Simulation summary

We ran r2SCAN+rVV10//rev-vdW-DF2 on the surface reaction SiHCH$_3$(a) → CH$_3$(a) + SiH(a) on ZrSi$_2$(021) terminated by Si (cell with c < a < b) (remark: the same calculation in rev-vdW-DF2 missed its lab check) and found that its E$_a$ from the adsorbed reactant is 1.55 eV.
We ran RPBE//rev-vdW-DF2 on SiF(CH$_3$)$_3$(ads) → SiF(CH$_3$)$_2$(ads) + CH$_3$(ads) on Ru(0001) (remark: the reactant is unbound in this method, so this means little) and found that its E$_a$ from the adsorbed reactant is 1.65 eV.